Computed values

| Compound | Symmetry | Case | Theory | Remark | Result |
|---|---|---|---|---|---|
| (100) orthorhombic Al1 As2 In2 Sb1 surface | Imm2 | 4.4 Å thick film | LDA | doubtful: it includes the strain energy of another functional's geometry | surface energy 0.56 J/m^2 |
| 1T-hafnium(IV) selenide | P-3m1 | two-dimensional (2D) nanosheet, 2L | LDA | - | conduction band minimum below the vacuum level 5.31 eV |
| W2S3Se | Cm | sheet, 3 layers | PBE+D3(BJ) | doubtful | IP 4.43 eV |
| monoclinic molybdenum(IV) telluride | P2_1/m | - | rev-vdW-DF2 | - | electronic density of states near the Fermi level (within about 0.4 eV) 0.367 states/eV per atom |